Calculated properties

## TiPtSi2 (Pmmm), -3.6% uniaxial strain along [010], other dimensions held
GGA-PBEsol results
remark: doubtful
energy relative to the unstrained cell: 14.37 meV/atom

## trigonal CdHgZnS3 (P3m1), +2.25% [1-100]/[11-20] shear strain
CHGNet 0.3.0 (machine-learned potential) results
energy relative to the unstrained cell: 0.304 meV/atom
shear stress: 0.174 GPa

## monoclinic Sb4OSe4Te (Cm), (100) in-plane biaxial strain of -0.5%
PBE+D3(BJ) results
energy relative to the unstrained cell: 0.348 meV/atom
mean in-plane stress, positive in tension: -0.409 GPa

## monoclinic ordered In0.5Ga0.25Al0.25N (Cm), uniaxial strain ∥ [100]: +1%
GGA-PBE results
energy relative to the unstrained cell: 0.792 meV/atom
uniaxial stress, positive in tension: 1.968 GPa

## hexagonal ordered W0.5Mo0.5S2 (P-6m2), (0001) in-plane biaxial strain of +2%
SevenNet-l3i5+D3(BJ) (machine-learned potential) results
energy relative to the unstrained cell: 11.79 meV/atom
mean in-plane stress, positive in tension: 5.212 GPa

## wolfram (W), (001) in-plane biaxial strain of -1%
GGA-PBEsol results
remark: doubtful
energy relative to the unstrained cell: 5.415 meV/atom

## TiO2(B) (C2/m), +1.5% biaxial strain in the (100) plane
MACE-MPA-0 (machine-learned potential) results
energy relative to the unstrained cell: 4.007 meV/atom
mean in-plane stress, positive in tension: 3.372 GPa

## Ta3S4 (C2/m), -1% uniaxial strain along [100]
PET-OMat-S (machine-learned potential) results
energy relative to the unstrained cell: 0.739 meV/atom
uniaxial stress, positive in tension: -1.360 GPa

## monoclinic LiZr2S4 (C2/m), (100) in-plane biaxial strain of -1.2%
PET-OMat-S (machine-learned potential) results
energy relative to the unstrained cell: 2.983 meV/atom
mean in-plane stress, positive in tension: -1.930 GPa

## MgGeN2 (P3m1), -0.8% uniaxial strain along [0001]
HSE results
remark: doubtful: it includes the strain energy of another functional's geometry
energy relative to the unstrained cell: -1.197 meV/atom

## trigonal ZrPCl (P3m1), (0001) in-plane biaxial strain of -1.2%
PET-OMAD-S+D3(BJ) (machine-learned potential) results
energy relative to the unstrained cell: 2.550 meV/atom
mean in-plane stress, positive in tension: -1.606 GPa

## gallium(III) nitride (GaN), uniaxial strain ∥ [11-20]: +0.5%
GFN1-xTB (tight binding) results
energy relative to the unstrained cell: 0.151 meV/atom
uniaxial stress, positive in tension: 0.750 GPa

## ZrSiS (P4/nmm), -2.4% biaxial strain in the (001) plane
GGA-PBE results
energy relative to the unstrained cell: 17.69 meV/atom
mean in-plane stress, positive in tension: -6.708 GPa

## rhombohedral BFO (R3c), (0001) in-plane biaxial strain of +2.25%
SevenNet-l3i5 (machine-learned potential) results
energy relative to the unstrained cell: 10.70 meV/atom
mean in-plane stress, positive in tension: 5.796 GPa

## monoclinic YSc2InN4 (P2/m), +3% [100]/[010] shear strain
r2SCAN+D3(BJ) results
energy relative to the unstrained cell: 4.815 meV/atom
shear stress: 4.154 GPa

## Ni4Ag3In3 (P2/m), +2.25% biaxial strain in the (100) plane
MACE-MPA-0 (machine-learned potential) results
energy relative to the unstrained cell: 8.806 meV/atom
mean in-plane stress, positive in tension: 3.474 GPa

## orthorhombic MnFe2Co2 (Fmmm), +2.25% (001) biaxial strain, out-of-plane dimension fixed
MEAM (force field) results
remark: doubtful: it relaxed to a cell whose proportions differ from the given one's by over 8%
energy relative to the unstrained cell: 13.97 meV/atom
mean in-plane stress, positive in tension: 8.175 GPa

## monoclinic ordered In2S2.5Se0.5 (C2), (010) in-plane biaxial strain of +1.6%
GGA-PBE results
energy relative to the unstrained cell: 2.791 meV/atom
mean in-plane stress, positive in tension: 1.345 GPa

## tetragonal BaSrScNbO6 (P4/nmm), uniaxial strain ∥ [110]: -1.2%
GGA-PBE results
energy relative to the unstrained cell: 1.794 meV/atom
uniaxial stress, positive in tension: -3.279 GPa

## tetragonal LaMn2Si2 (I4/mmm), (001) in-plane biaxial strain of -1.5%
PET-OMat-S (machine-learned potential) results
energy relative to the unstrained cell: 3.979 meV/atom
mean in-plane stress, positive in tension: -2.499 GPa

## monoclinic ordered Cu2Sn0.5Si0.5O4 (P2/m), (001) in-plane biaxial strain of -3%
PET-OMat-S (machine-learned potential) results
energy relative to the unstrained cell: 15.83 meV/atom
mean in-plane stress, positive in tension: -8.306 GPa

## tetragonal LiAgSe (P4/nmm), (001) in-plane biaxial strain of +2%
GGA-PBEsol results
energy relative to the unstrained cell: 3.628 meV/atom
mean in-plane stress, positive in tension: 1.624 GPa

## MgS (P63mc), +1% biaxial strain in the (0001) plane
PET-OMat-S (machine-learned potential) results
energy relative to the unstrained cell: 1.391 meV/atom
mean in-plane stress, positive in tension: 0.953 GPa

## monoclinic soda ash, (001) in-plane biaxial strain of -2.4%
LDA results
energy relative to the unstrained cell: 5.487 meV/atom
mean in-plane stress, positive in tension: -3.487 GPa

## MoSSe, sheet, +1% uniaxial strain in its plane, at right angles to a shortest lattice vector
PET-OMat-S (machine-learned potential) results
energy relative to the unstrained cell: 0.887 meV/atom
uniaxial stress, positive in tension: 0.968 N/m

## trigonal Si3Ge2Sn (P3m1), (0001) in-plane biaxial strain of +3.6%
GFN1-xTB (tight binding) results
energy relative to the unstrained cell: 23.67 meV/atom
mean in-plane stress, positive in tension: 3.967 GPa

## monoclinic ordered W0.5Mo0.5O3 (P21), +2.25% [100]/[010] shear strain
PET-OMat-S (machine-learned potential) results
energy relative to the unstrained cell: 1.225 meV/atom
shear stress: 1.238 GPa

## tetragonal TaNbCN (P4/mmm), (001) in-plane biaxial strain of -1.2%
MACE-MPA-0 (machine-learned potential) results
energy relative to the unstrained cell: 7.830 meV/atom
mean in-plane stress, positive in tension: -9.674 GPa

## tetragonal ordered HgSe0.5Te0.5 (P-4m2), uniaxial strain ∥ [001]: -3%
Stillinger-Weber (force field) results
energy relative to the unstrained cell: 2.866 meV/atom
uniaxial stress, positive in tension: -0.968 GPa

## cubic strontium titanium oxide (Pm-3m), (001) in-plane biaxial strain of -1.5%
WC results
energy relative to the unstrained cell: 7.019 meV/atom
mean in-plane stress, positive in tension: -6.385 GPa

## CdHgTe2 (P3m1), -0.5% uniaxial strain along [11-20]
Stillinger-Weber (force field) results
energy relative to the unstrained cell: 0.123 meV/atom
uniaxial stress, positive in tension: -0.237 GPa

## tetragonal La2NiTi3O10 (I-4m2), +3% (110) biaxial strain, out-of-plane dimension fixed
SevenNet-0 (machine-learned potential) results
energy relative to the unstrained cell: 19.04 meV/atom
mean in-plane stress, positive in tension: 7.692 GPa